{"compound": "CdI2", "system": "sheet", "method": "PBE", "electron affinity χ [eV]": 3.68}
{"compound": "ZnHgBr4", "system": "sheet", "method": "PBE", "remark": "doubtful", "me* [m0]": 0.40}
{"compound": "monoclinic Hf1 O8 Sn1 Zn4", "space_group": "P2/m, #10", "method": "SevenNet-l3i5 (machine-learned potential)", "remark": "without LO-TO splitting", "highest phonon wavenumber at q = 0 (without LO–TO splitting) [cm^-1]": 665}
{"compound": "trigonal Cr1 Mo3 N4", "space_group": "P-3m1, #164", "system": "uniaxial strain ∥ [1-100]: +0.8%", "method": "PBEsol", "density of states within about 0.2 eV of the Fermi energy [states/eV per atom]": 0.567, "elastic strain energy [meV atom⁻¹]": 0.964, "applied uniaxial stress (σ > 0 for tension) [GPa]": 4.046}